Simulation summary

BaCa2P2 in Cmc21 was studied in PBEsol, where its density ρ equals 3.267 g/cm3, its mean nearest-neighbour distance equals 2.923 Å, its lattice parameter along the a axis equals 4.492 Å, its lattice constant b equals 18.14 Å, its lattice parameter c equals 6.972 Å and its d_avg (P site to first-shell neighbours) equals 3.025 Å.

Ga1 In1 Se3 in P6₃/mmc was studied in PBEsol, where its density ρ equals 5.688 g/cm3, its mean nearest-neighbour distance equals 2.582 Å, its lattice parameter along the a axis equals 4.186 Å, its lattice parameter c equals 16.22 Å and its d_avg (Se site to first-shell neighbours) equals 2.667 Å.